Computed values

compound, space group, system, theory, result
monoclinic GaO₂PS₂, C2, -, r2SCAN, powder d 4.21 pm/V; largest d with pump and harmonic polarised alike 5.88 pm/V; Miller ratio 0.223 pm/V
hexagonal germanium(II) sulfide, P6₃mc, at 300 K, r²SCAN+rVV10, median free path (heat carriers) 12 nm; median speed (heat carriers) 2.3 km/s; median lifetime (heat carriers) 4.6 ps